## CaRu2GeAs [I4mm]
GGA-PBEsol results
remark: without LO-TO splitting
highest zone-center phonon: 287 cm⁻¹

## Ba3Lu4O9 [R32]
GGA-PBEsol results
lowest optical phonon at the zone centre (negative if imaginary): 17.60 cm⁻¹
mean electronic relative permittivity: 4.420
long-wavelength refractive index (mean over directions): 2.102
birefringence (extraordinary less ordinary index): 0.048

## Mg4Zn3In [P4/mmm]
DFT-LDA results
density of states within about 0.2 eV of the Fermi level: 0.337 states/eV per atom

## AuRhLa2 [Amm2, orthorhombic]
GGA-PBEsol results
Poisson's ratio (Hill average): 0.373
longitudinal speed of sound in a polycrystal: 3.358 km/s
transverse speed of sound in a polycrystal: 1.510 km/s
elastic Debye temperature: 174.2 K

## B5N2P2As [I-4m2, tetragonal], at p = 5 GPa
HSE06 hybrid DFT results
calculated band gap: 1.05 eV

## Ir3Fe [P4/mmm, tetragonal], +2.25% biaxial (001) strain at constant perpendicular cell length
vdW-DF-C09 results
calculated band gap: 0.00 eV

## MgCd3SeTe3 [R3m], +1.2% shear strain between [11-20] and [0001]
PET-OMat-S (machine-learned potential) results
energy relative to the unstrained cell: 0.180 meV/atom
shear stress: 0.143 GPa

## Cu2HgSnSe2Te2 [C2]
PET-OMAD-S (machine-learned potential) results
formation energy: -0.18 eV per atom

## Ni2CuAl3 [Imma, orthorhombic]
BEEF-vdW results
formation energy: -0.36 eV per atom

## Ti2AuAg3 [P4mm]
PET-OMat-S (machine-learned potential) results
volume: 17.2 Å³ per atom

## ordered GaAs0.75P0.25 [P-43m, cubic]
GGA-PBEsol results
volume: 22.0 Å³ per atom

## Cu3Ni4Ge2 [P-3m1]
MS0 results
calculated band gap: 0.00 eV